Computed values

| Compound | Space group | Theory | Result |
|---|---|---|---|
| Sr2HgGe | Fm-3m, No. 225 | r²SCAN | net spin moment 0.00 μ_B/atom |
| SrOs2O6 | P-31m | HSE06 | computed minimum direct band gap 2.47 eV; density 7.43 g cm⁻³ |